Simulation summary

GGA-PBEsol gives the band of the in-plane vibration of H bonded to three Ru (the lower in wavenumber of 2 such; one mode per cell) at the reacting site before the step Me* + H* → CH4 (earlier: CH4 dissociates at a bond to H) on bare ruthenium (0001) substrate (computational cell 1.0 nm² in area) (remark: such values missed their lab check in r2SCAN+rVV10) a band position (harmonic approximation) of 777 1/cm.

r²SCAN gives Se on Si's site next to interstitial O in diamond cubic Si (space group Fd-3m) (charge +1, Cs symmetry, local vibrational mode: the 2nd highest of 2, mostly of atoms other than the defect's O) a harmonic wavenumber ν̃ of 637 1/cm, a harmonic wavenumber for a supercell of 64 lattice sites with single-k-point sampling of 646 1/cm and a ¹⁸O-labelled mode wavenumber in the harmonic approximation (label replacing the ¹⁶O of the defect) of 634 1/cm.

HSE06 at r²SCAN's lattice predicts that interstitial Na neighboring substitutional N on the O site (Naᵢ–N_O) in alpha-quartz silicon dioxide (charge +1, C1 symmetry, local vibrational mode: the highest of 2, an asymmetric Si-N-Si stretch, in a phonon gap) (remark: its lab check passed, but had no case like this) has a harmonic wavenumber ν̃ of 1031 1/cm.

GGA-PBEsol gives the band of the O-H stretch of hydrogen-bonded OH bonded to two Hf (2 modes per cell) at the reacting site before the step OH* + EtSH → SEt* + H2O on hydroxylated m-HfO₂(1̄11) surface (OH coverage: 2.3 nm⁻² terminal, 2.3 nm⁻² bridging) (computational cell 1.3 nm² in area) (remark: such values missed their lab check in r2SCAN+rVV10) an intensity-weighted mean harmonic frequency of 2684 1/cm.

r²SCAN gives the N self-interstitial neighboring interstitial H (Nᵢ–Hᵢ) in hexagonal gallium(III) nitride (charge 0, C1 symmetry, local vibrational mode: the highest of 8, mainly a stretch of N-H) a harmonic wavenumber ν̃ of 3268 1/cm, an ω_harm (defect H → D) of 2385 1/cm and a harmonic wavenumber after ¹⁴N → ¹⁵N isotope substitution at an N site 1.02 Å from the defect H atom of 3262 1/cm.

rev-vdW-DF2 predicts that the band of the O-H stretch of hydrogen-bonded OH2 bonded to Al (the highest in wavenumber of 6 such; one mode per cell) on OH/H₂O-terminated AlN(0001) (3:1 ratio, all surface Al atoms capped) (computational cell 1.0 nm² in area) (remark: the slab has an unscreened polarization field) has a band position (harmonic approximation) of 3139 1/cm.

HSE06 at r²SCAN's lattice gives interstitial H neighboring a Si vacancy (Hᵢ–V_Si) in 4H-silicon carbide (space group P6₃mc, #186) (4H polytype, charge -3, Cs symmetry, local vibrational mode: the 3rd highest of 3 found about its light atoms, a bend or wag of H across its bond to C) (remark: further local modes may be missing) a harmonic wavenumber ν̃ of 1029 1/cm.

PBEsol at r²SCAN's lattice gives Si on N's site next to Ti on Si's site in beta-Si3N4 (space group P63/m) (charge +3, Cs symmetry, local vibrational mode: the highest of 4, mainly a stretch of N-Si) (remark: may lie within the host's longitudinal optical band) a harmonic wavenumber ν̃ of 1128 1/cm.

PBEsol at r²SCAN's lattice predicts that substitutional Ga on the Al site neighboring substitutional C on the Al site (Ga_Al–C_Al) in alpha-aluminium oxide (space group R3̄c, #167) (charge +1, C1 symmetry, local vibrational mode: the 3rd highest of 3, mostly of atoms other than the defect's C) (remark: its lab check passed, but had no case like this) has a harmonic wavenumber ν̃ of 1034 1/cm.

rev-vdW-DF2 gives the band of the Ge-Cl stretch of Cl bonded to Ge (mixed with the motion of the slab's own bonds; 9 modes per cell) on Ge(111) with each topmost Ge atom capped by a single Cl (computational cell 1.2 nm² in area) an intensity-weighted mean harmonic frequency of 414 1/cm.